Calculated properties

1. Co/Si-terminated CoSi$_{2}$(110) with an adlayer of O atoms, 1.21 nm² cell: harmonic free energies on RPBE//rev-vdW-DF2 (remark: not checked against measurements; rough, and ignores reactions; a lower bound, as no denser layer was counted) equilibrium coverage (200 °C, under 10 Pa of O2) 19.8 per nm², equilibrium coverage (300 °C, under 10 Pa of O2) 19.8 per nm², equilibrium coverage (400 °C, under 10 Pa of O2) 19.8 per nm²
2. CO adsorbed on Hf/N-terminated HfN(100), 1.03 nm² cell: harmonic free energies on optB88-vdW//rev-vdW-DF2 (remark: not checked against measurements; rough, and ignores reactions) equilibrium coverage (200 °C, under 10 Pa of CO) 9.7 per nm², equilibrium coverage (300 °C, under 10 Pa of CO) 0.0 per nm², equilibrium coverage (400 °C, under 10 Pa of CO) 0.0 per nm²
3. Ru(0001) with an adlayer of O atoms, 1.02 nm² cell: harmonic free energies on r²SCAN+rVV10//rev-vdW-DF2 (remark: rough, and ignores reactions; a lower bound, as no denser layer was counted) equilibrium coverage (200 °C, under 10 Pa of O2) 15.7 per nm², equilibrium coverage (300 °C, under 10 Pa of O2) 15.7 per nm², equilibrium coverage (400 °C, under 10 Pa of O2) 15.7 per nm²